Computed values

Task: estimate the SG4 result for AlB2-type NbB2 (P6/mmm) (+3.6% biaxial strain in the (10-10) plane).
Answer: volume 9.6 Å³/atom

Q: What does r²SCAN+D3(BJ) give for C2H6Cl5SeTa (Cmc21) (+3.38% shear strain between [001] and [100])?
A: The calculated direct band gap is 2.524 eV.